Calculated properties

In4Sb3P [P-43m] by DFT (LDA) -> ΔE_f -0.11 eV atom⁻¹
Hf₂ZrTiO₈ [Amm2] by DFT-PBE (remark: doubtful: it includes the strain energy of another functional's geometry) -> ΔE_f -3.34 eV atom⁻¹
V₃Au₂Zn [I-42d] by DFT-PBE -> ΔE_f 0.15 eV atom⁻¹
α-cristobalite SiO₂ by RPBE (remark: doubtful: it includes the strain energy of another functional's geometry) -> ΔE_f -2.66 eV atom⁻¹ [measured: formation enthalpy = -909.5 kJ/mol (α-cristobalite, 298 K)]